First-principles data

YPd2Sn in P63/mmc was studied in PET-MAD-S 1.6 (machine-learned potential), where its arithmetic mean of the Voigt and Reuss shear moduli equals 42.44 GPa, its polycrystalline Young's modulus (Hill) equals 112.2 GPa, its single-crystal elastic constant C11 equals 174.1 GPa, its single-crystal elastic constant C12 equals 86.97 GPa, its single-crystal elastic constant C13 equals 69.26 GPa and its single-crystal elastic constant C33 equals 149.8 GPa.

A neutral Al-site vacancy (site 6 of 7) in triclinic Al7GaP4As4 in P1 (32-atom cell) was studied in PBEsol+SOC (remark: doubtful: the moment doesn't fit the electron count, so bands are partly filled on this k-mesh), where its total magnetization of the cell equals 1.184 μB, its maximum local spin moment equals 0.178 μB and its maximum absolute site-resolved orbital moment m_orb equals 0.004 μB.

Within r²SCAN, the (010) facet of monoclinic PtCo3Fe in P2_1/m (7.2 Å film) is found to have a work function Φ of 4.5 eV.

A free-standing 2D crystal of monoclinic SiTe2 in P2_1/c (2 layers) was studied in r2SCAN+D3(BJ), where its IP equals 5.3 eV.

hexagonal Zn2CoHf6 in P-62m was studied in GGA-PBEsol, where its mean density of states in a window of roughly ±0.4 eV centred on E_F equals 1.092 states/eV per atom, its arithmetic mean of the Voigt and Reuss shear moduli equals 45.74 GPa, its polycrystalline Young's modulus (Hill) equals 122.0 GPa, its single-crystal elastic constant C11 equals 191.8 GPa, its single-crystal elastic constant C12 equals 97.63 GPa and its single-crystal elastic constant C13 equals 85.17 GPa.

Within GGA-PBEsol, Cd substituting for Zn in hexagonal Zn3Pd2PtMg3 in P-62m (1 in 9) is found to have a mean density of states in a window of roughly ±0.4 eV centred on E_F of 0.339 states/eV per atom.

Ni3Cu2Al in C2/m was studied in GGA-PBEsol, where its length of lattice vector a equals 6.800 angstrom, its lattice parameter b equals 4.005 angstrom, its c equals 4.867 angstrom, its crystal density equals 8.274 g/cm³, its mean nearest-neighbor separation equals 2.420 angstrom and its mean separation ⟨d⟩ between aluminum and its 8 closest neighbors equals 2.428 angstrom.

A neutral native Cl interstitial in cubic PbCl2 in Fm-3m (24-atom cell) was studied in r2SCAN+rVV10 (remark: doubtful: the cell, or its vacuum, may be too small for this result), where its maximum host-atom displacement Δr_max equals 3.450 angstrom.

hexagonal Zn4AuHf in P6/mmm was studied in PET-MAD-S 1.6 (machine-learned potential), where its single-crystal elastic constant C44 equals 33.11 GPa, its polycrystalline Poisson's ratio ν (Hill average) equals 0.321, its longitudinal sound velocity v_l (polycrystalline) equals 3.921 km/s, its transverse wave speed c_T in a polycrystalline solid equals 2.014 km/s and its Θ_D (elastic) equals 268.7 K.

The (100) facet of tetragonal AlGa3Ba in I4mm (6.8 Å film) was studied in r2SCAN+SOC, where its theoretical bandgap equals 0.0 eV.

Ca2MnSnSe4 in P2/m was studied in LDA, where its maximum local spin moment equals 4.744 μB.

The (110) facet of orthorhombic La2MgO4 in Cmce (5.0 Å film) was studied in GGA-PBEsol, where its IP equals 4.4 eV.

As substituting for Se (site 1 of 3) in orthorhombic Hg2Cd4S3Se3 in Pmm2 (1 in 6) was studied in HSE06 (remark: doubtful: it includes the strain energy of another functional's geometry), where its substitutional energy equals 2.4 eV.

MnP-type SnPd was studied in MS-PBEl (remark: doubtful: it includes the strain energy of another functional's geometry), where its enthalpy of formation equals -0.6 eV atom⁻¹.

trigonal BiZrHfSb in P-3m1 was studied in GGA-PBEsol, where its mean density of states in a window of roughly ±0.4 eV centred on E_F equals 0.384 states/eV per atom.

Within HSEsol, the (100) facet of tetragonal CaRb2Cl2I2 in I4/mmm (5.3 Å film) (remark: doubtful: it includes the strain energy of another functional's geometry) is found to have a surface energy σ of 0.2 J/m².

Within HISS, the (100) facet of orthorhombic GaY3Si3 in Imm2 (9.7 Å film) is found to have a theoretical bandgap of 0.0 eV.

Within r²SCAN, monoclinic Pd2Ca3As4 in C2/m (remark: doubtful) is found to have a mean density of states in a window of roughly ±0.4 eV centred on E_F of 0.323 states/eV per atom.

The (100) facet of orthorhombic Ga2PdHf in Pnma (6.5 Å film) was studied in rev-vdW-DF2 (remark: doubtful: it includes the strain energy of another functional's geometry), where its surface energy σ equals 1.7 J/m².

Within r²SCAN, cubic SnCuSb in F-43m is found to have a length of lattice vector a of 6.511 angstrom, a crystal density of 7.316 g/cm³, a mean nearest-neighbor separation of 2.819 angstrom and a minimum atomic pair distance r_min of 2.819 angstrom.

Within GGA-PBEsol, orthorhombic Zn8Cu3Sr3 in Immm is found to have a bulk elastic modulus of 39 GPa.

Within rev-vdW-DF2, monoclinic SbAs3Se8 in Cm is found to have a reciprocal of the direction-averaged inverse hole effective mass of 0.208 m0 and a ΔH_mix relative to AsSe2 (C2/m) and SbSe2 (C2/m) of 7.389 meV per atom.

monoclinic Sr6N2OF3 in C2/m was studied in GGA-PBEsol, where its bulk elastic modulus equals 50 GPa.

Within r²SCAN, the (100) facet of tetragonal SnCo2U2 in P4/mbm (10.8 Å film) (remark: doubtful) is found to have a theoretical bandgap of 0.0 eV.

A neutral Te vacancy (site 4 of 4) in ZnIn5Te8 in C2 (28-atom cell) was studied in r2SCAN+D4, where its mean density of states in a window of roughly ±0.4 eV centred on E_F equals 0.068 states/eV per atom.

Within r²SCAN, a neutral Sb-site vacancy in hexagonal ZrHfCSb in P6_3mc (32-atom cell, from the pure elements) is found to have a formation enthalpy of 2.1 eV.

Within HSE06, the (100) facet of tetragonal BiSrLi in P4/nmm (12.0 Å film) is found to have a theoretical smallest valence-to-conduction band gap at the same k-point of 0.712 eV.

α-As2Te3 was studied in r2SCAN+rVV10, where its theoretical widest DOS gap near the Fermi level E_F equals 0.530 eV and its theoretical occupied-unoccupied gap equals 0.530 eV. Experimentally, it has a band gap of 1.0 eV (298 K).

Within r²SCAN, Mg substituting for Bi in a sheet of BiSb3S3Te3 (1 in 4) (remark: doubtful: this method may have relaxed the cell to another structure than the given one) is found to have a work function Φ of 5.5 eV.

Within optB86b-vdW, monoclinic Ag3Au2 in C2/m is found to have a mean density of states in a window of roughly ±0.4 eV centred on E_F of 0.265 states/eV per atom.

Li substituting for Ag (site 2 of 3) in Ca4MgAg3 in P4/mmm (1 in 12) was studied in r2SCAN+D3(BJ), where its mean density of states in a window of roughly ±0.4 eV centred on E_F equals 0.704 states/eV per atom.

A film with its surfaces parallel to the (101) planes of NiPtTa4 (about 8 Å thick, with Cu for the outermost Ni) was studied in GGA-PBEsol, where its work function Φ equals 4.5 eV.